HSE gives LaGaGe2O7 [P2_1/c, no. 14] a calculated band gap of 4.97 eV.
HSE gives Hg4ZnSe5 [R3m, no. 160] a calculated band gap of 0.10 eV.
GGA-PBEsol gives CaYCu4Si4 [P4/mmm] a calculated band gap of 0.00 eV.
r²SCAN predicts that Zr12Cu12O4S [F-43m, no. 216] (spin-paired calculation) has a calculated band gap of 0.00 eV.
HSE gives KSr2ScSi2O8 [P-3m1] a calculated band gap of 6.17 eV.
GW (G0W0@r²SCAN) gives LaTiTaO6 [Pna2_1, no. 33] (start: r²SCAN) a calculated band gap of 4.89 eV.
HSE predicts that SrGeSe2 [P2_1/c, no. 14] has a calculated band gap of 2.01 eV.
r²SCAN predicts that Th3Ge2 [P4/mbm, no. 127] has a calculated band gap of 0.00 eV.
HSE predicts that Zr8C3N4 [C2/m, no. 12] has a calculated band gap of 0.00 eV.
HSE predicts that InGaSeS [P-3m1] has a calculated band gap of 2.08 eV.
r²SCAN predicts that LaRu4Ge6 [I-42m] has a calculated band gap of 0.00 eV.
HSE predicts that Pd(NO3)2 [P2_1/c, no. 14] has a calculated band gap of 3.54 eV.
HSE gives Ca3Cu12NiSn16O48 [Fmm2, no. 42] a calculated band gap of 3.10 eV.
HSE gives MgSO4 [Cmcm, no. 63] a calculated band gap of 7.85 eV.
HSE predicts that α-Cd3P2 [P4_2/nmc, no. 137] has a calculated band gap of 0.67 eV. Experiment gives it a band gap of 0.55 eV (bulk).
r²SCAN gives Sc4AuS2 [Cmcm, no. 63] a calculated band gap of 0.00 eV.